Simulation summary

Formula; System; Functional; Remark; Result
Rh(211) with adsorbed CHCHCHCCCHO; -; optB88-vdW//rev-vdW-DF2; the same calculation in rev-vdW-DF2 missed its lab check; E_form (ref. CH4(g), H2O(g), H2(g)) 6.03 eV
Si vacancy near the interface of SiO2 on 4H-SiC(11-20); 0.7 Å into the 4H-SiC from interface 2, at a site bonded to 3 C + 1 O, Fermi level at the VBM of 4H-SiC, against Si; HSE; "one site in one model; the defect moves or rebonds away from this site; probably a metastable form; not checked against measurements"; E^f (q = -1) 6.76 eV
Mo(CO) adsorbed on Mo(321) precovered with 10.8 N per nm²; 1.11 nm² cell; r²SCAN+rVV10//rev-vdW-DF2; "the same calculation in rev-vdW-DF2 missed its lab check on clean surfaces; the surface itself rearranges; the layer has a lower arrangement that the search missed; the search may have missed a lower arrangement of the layer"; "reaction energy to form it from solid molybdenum and gaseous CH4, H2O and H2 0.91 eV; shift in adsorption energy vs. the clean surface (positive if weaker) 0.02 eV"
AlH(dmap) adsorbed on Al/Ni-terminated NiAl(110); dmap: 1-dimethylamino-2-propoxide; RPBE//rev-vdW-DF2; the same calculation in rev-vdW-DF2 missed its lab check; energy of formation from Al(s), CH4(g), H2O(g), NH3(g) and H2(g) 4.12 eV
interstitial H in amorphous InGaZnO4 (cooled at 3 K/ps); mean over 7 sites with 1 Ga + 1 Zn around the site, Fermi level at the conduction band minimum, against ½H2; HSE; "a learned potential made the glass; not checked against measurements"; DFE in charge state -1 (hydride only in charge state -1) 1.21 eV
SiI2N(C(CH3)(NCH3))(CH3) adsorbed on the mixed Co/Si-terminated CoSi2(110) surface; -; rev-vdW-DF2; "this method missed its lab check; some starts fell apart, so it may be short-lived"; ΔE_form against gas-phase CH4, NH3, SiH4, HI and H2 0.11 eV
Cl interstitial in amorphous In-Ga-Zn-O (In:Ga:Zn = 4:2:3); site that at charge -1 holds Cl as chloride bridging three Zn cations at 2.39, 2.44 and 2.54 Å, Fermi energy at the conduction band bottom, half of one Cl2 molecule as reference; HSE06 (relaxed in HSE06); "a learned potential made the glass; not checked against measurements; one site in one model"; defect formation energy E^f[X^q] for q = -1 -0.65 eV
cyclo-CCH2CH2CHCHCH2CH2CH adsorbed on Ir(211); -; RPBE//rev-vdW-DF2; the same calculation in rev-vdW-DF2 missed its lab check; formation energy relative to CH4(g) and H2(g) 8.14 eV
Ru(10-11) with adsorbed Ru(CH2CHCHCH2); -; RPBE//rev-vdW-DF2; the same calculation in rev-vdW-DF2 missed its lab check; formation energy relative to Ru(s), CH4(g) and H2(g) 4.41 eV
CoH(PF3)2 adsorbed on Al/Co-terminated CoAl(110); -; r²SCAN+rVV10//rev-vdW-DF2; "the same calculation in rev-vdW-DF2 missed its lab check; some starts fell apart, so it may be short-lived; the slab's lower magnetic state isn't used"; reaction energy to form it from solid cobalt and gaseous HF, PH3 and H2 -5.48 eV
COOH/RhSi(011) (MnP-type, Si-terminated, axes b < a < c); -; r²SCAN+rVV10//rev-vdW-DF2; the same calculation in rev-vdW-DF2 missed its lab check; E_form (ref. H2O(g), CH4(g), H2(g)) 1.23 eV
substitutional nitrogen impurity (N_O) in an amorphous oxide of Ga and Zn in the atomic ratio 2:1; in place of an O atom that was bonded to Ga at 1.84 and 1.88 Å and Zn at 1.96 Å, Fermi level at the bottom of the conduction band, with 1/2 N2 and 1/2 O2 as references; r²SCAN; "a learned potential made the glass; not checked against measurements, and a related check on crystals missed; a single hole may be bound too weakly; one site in one model"; defect formation energy E^f[X^q] for q = 0 4.74 eV
atomic H adsorbed on Si-terminated tetragonal MoSi2(112) precovered with 3.2 CH per nm²; surface cell area 1.24 nm²; RPBE//rev-vdW-DF2; the same calculation in rev-vdW-DF2 missed its lab check on clean surfaces; "formation energy relative to H2(g) -0.61 eV; shift in adsorption energy vs. the clean surface (positive if weaker) -0.14 eV"
surface-bound AlBrI on aluminum-terminated Al3Ti(110); -; rev-vdW-DF2; this method missed its lab check; reaction energy to form it from solid aluminum and gaseous HBr, HI and H2 -3.59 eV
In on As's site near the interface of Al2O3 on In-terminated InAs(001); 5.1 Å into the InAs from interface 1, the upper cation-terminated (001) face of InAs against Al2O3, at a site bonded to 4 In, Fermi level at the VBM of InAs, against tetragonal In and grey As; HSE; "one site in one model; a hybrid's energy for a metal is a doubtful reference; not checked against measurements"; "E^f (q = -1) 2.94 eV; E^f (q = -2) 3.84 eV"
cyclo[CCHCHCHCH] adsorbed on Si-terminated C54-TiSi2(111) precovered with 2.2 Ti(Cp) per nm²; surface cell area 1.82 nm²; optB88-vdW//rev-vdW-DF2; the same calculation in rev-vdW-DF2 missed its lab check on clean surfaces; formation energy relative to CH4(g) and H2(g) 6.22 eV